Compound & System & Functional & Remark & ¹¹⁵In isotropic hyperfine constant [MHz] & ¹¹⁵In anisotropic HF coupling A$_{aniso}$ (A∥ = A$_{iso}$ + 2A_aniso) [MHz] \\
\hline
c-indium oxide & (N$_{O}$ + Mg$_{In}$) complex, charge +1, spin 1/2, on the In site with 6 O at a mean 2.19 Å, about C1 symmetry, nucleus: In with 5 O at 2.12 to 2.24 Å and 1 N at 2.29 Å, 2.29 Å from the atom with the most spin & HSE06 & the isotropic part lacks core polarization & -111 & 2.71 \\